{"formula": "LiFe2OsO6", "sg": "R3", "xc": "HSE06", "formation enthalpy [eV atom⁻¹]": -1.5}
{"formula": "Co3Sb4Th3", "sg": "I-43d", "xc": "r²SCAN", "largest atomic magnetic moment [μB]": 1.08, "μ_0M_s [T]": 0.16, "spin polarization ratio at the Fermi energy (absolute value) [%]": 100, "ferromagnetic stabilization energy relative to the lowest competing magnetic order [meV per magnetic atom]": 22}
{"formula": "Be3Cu2Mg", "sg": "P6/mmm", "xc": "r²SCAN", "bulk elastic modulus [GPa]": 113}
{"formula": "SiTe4Zn2", "sg": "I-42m", "xc": "r2SCAN+rVV10", "magnetic moment per atom [Bohr magnetons per atom]": 0.0}
{"formula": "AgO2Tl", "sg": "R-3m", "xc": "r2SCAN+rVV10", "modulus of rigidity [GPa]": 16, "elastic modulus (E) [GPa]": 45}
{"formula": "CSZr2", "sg": "R-3m", "xc": "r²SCAN", "magnetic moment per atom [Bohr magnetons per atom]": 0.0}
{"formula": "Er7P2Se6", "sg": "Fm-3m", "xc": "r²SCAN", "formation enthalpy [eV atom⁻¹]": -2.1}
{"formula": "orthorhombic AgAlO2", "xc": "r2SCANh", "formation enthalpy [eV atom⁻¹]": -2.1}
{"formula": "Li2NiO4Ti", "sg": "Imma", "xc": "r2SCAN+U", "V/N [Å³ per atom]": 9}
{"formula": "GaNd3O6", "sg": "Cmc21", "xc": "HSE06", "volumetric mass density [g cm⁻³]": 6.67}
{"formula": "LaRhSn2", "sg": "Cmcm", "xc": "r²SCAN", "V/N [Å³ per atom]": 25}
{"formula": "As4K2LiTi3", "sg": "C222", "xc": "r²SCAN", "remark": "the magnetic order is undecided", "magnetic moment per atom [Bohr magnetons per atom]": 0.3}
{"formula": "Ba2F2O2Pd", "sg": "I4/mmm", "xc": "GGA-PBE", "magnetic moment per atom [Bohr magnetons per atom]": 0.0}
{"formula": "Hf3Co3Ga3H2", "sg": "P-62m", "xc": "r²SCAN", "volumetric mass density [g cm⁻³]": 10.99, "E_hull (compound itself excluded from the hull) [meV atom⁻¹]": -9, "cohesive energy Ec [eV atom⁻¹]": 4.72, "total density of states (TDOS) at EF [per eV per atom]": 0.30}
{"formula": "CaN2", "sg": "I4/mmm", "xc": "GGA-PBE", "formation enthalpy [eV atom⁻¹]": -0.5}
{"formula": "Cu2IrK2O6", "sg": "C2/m", "xc": "r²SCAN", "formation enthalpy [eV atom⁻¹]": -1.1}
{"formula": "CeCoGa", "sg": "P-62m", "xc": "GGA-PBE", "magnetic moment per atom [Bohr magnetons per atom]": 0.0}
{"formula": "O6ScY3", "sg": "R-3", "case": "temperature: 2400", "xc": "PET-MAD", "mean CLTE, 300 K to 2400 K (MD, universal potential) [ppm/°C]": 10.5, "thermal expansion anisotropy (max − min over the cell axes) from 300 K to 2400 K in MD with a universal interatomic potential [ppm/°C]": 3.1}
{"formula": "BiCl2CuS", "sg": "Cmcm", "xc": "r²SCAN", "magnetic moment per atom [Bohr magnetons per atom]": 0.0}
{"formula": "Ba3MoO6", "sg": "P21/c", "xc": "HSE06", "calculated Eg (direct) [eV]": 3.65}
{"formula": "Al2I3KS2", "sg": "P-1", "case": "spin-unpolarized", "xc": "GGA-PBE", "formation enthalpy [eV atom⁻¹]": -1.1}
{"formula": "CoNi4Si3Y", "sg": "Cmcm", "xc": "r²SCAN", "formation enthalpy [eV atom⁻¹]": -0.6}
{"formula": "BaGe2Mg2", "sg": "I4/mmm", "xc": "GGA-PBE", "magnetic moment per atom [Bohr magnetons per atom]": 0.0}
{"formula": "CsF5Ti", "sg": "Fmm2", "xc": "GGA-PBE", "calculated Eg (direct) [eV]": 5.19}